Calculated properties

Within r2SCAN+D3(BJ), Hf2TiSe3Te3 (space group P3m1, #156) (uniaxial strain ε = +1.5% along [11-20]) is found to have a lowest optical phonon at the zone centre (negative if imaginary) of 17.46 cm⁻¹.

Within DFT (PBEsol), AgNiP (space group F-43m, #216) is found to have a formation energy of 0.04 eV/atom.

Within HSE06 hybrid DFT, La3NOS2 (space group C2/m) (+0.75% shear strain between [100] and [010]) is found to have a calculated band gap of 2.93 eV.

Zr3Ti6CN2 (space group C2/m) was studied in SCAN+rVV10, where its formation energy equals -0.96 eV/atom.

GaAl6Sb4As3 (space group R3m, #160) was studied in DFT-LDA, where its mean electron effective mass equals 0.08 m_e.

L12 ScIr3 (space group Pm-3m) was studied in TM, where its volume equals 14.9 Å³/atom.

Mn3Co4Pb (space group I4/mmm, #139) was studied in DFT (PBEsol), where its density of states within about 0.2 eV of the Fermi level equals 0.623 states/eV per atom, its spin polarisation near the Fermi level equals 94.32 % and its largest spin moment on one atom equals 3.325 μB.

CdZn4Se4Te (space group Cm, #8) was studied in HSE06 hybrid DFT, where its calculated band gap equals 1.94 eV.